DFT results

P hopping along Si²⁺-CH2(for O)-Si⁴⁺ at a Si(001)/SiO2 interface, model A (across 21: Si-O-Si 148°) by PET-MAD (a learned potential) => total-energy change for the migration step 0.163 eV, diffusion barrier 1.62 eV